Bi4AuRh3Sr2 in P-4m2
functional: r2SCAN+rVV10
minimum Rh–Bi interatomic distance: 2.64 Å
minimum Au–Bi interatomic distance: 2.79 Å
minimum Sr–Rh interatomic distance: 3.54 Å

ZnCa in Pnma
functional: r²SCAN
B0: 34 GPa